Compound	Symmetry	System	Functional	Remark	Result
Zr7HfO16	P1	-	DFT (PBE)	doubtful: it includes the strain energy of another functional's geometry	energy of mixing from HfO2 and ZrO2 in the Pbca structure 0.012 meV/atom
Cd3SeS2	Imm2	tellurium-on-sulfur substitution, sublattice concentration 1/10	MACE-MPA-0+D3(BJ) (machine-learned potential)	-	substitution energy 0.81 eV